Calculated properties

rev-vdW-DF2 run on reaction RuH(PF₃)₂* → RuH(PF₃)* + PF₃* on Ru/Si-terminated CsCl-type RuSi(110) precovered with 12.3 Si per nm², simulation cell of 0.97 nm² in the surface plane (remark: the surface itself rearranges) finished: d_TS(Ru-P), breaking bond = 3.13 Å, magnitude of the imaginary vibrational wavenumber at the saddle point, slab kept rigid = 54 cm⁻¹, net Bader charge of the adsorbate at the transition state = -0.91 e, ZPE difference between transition state and initial state = -0.03 eV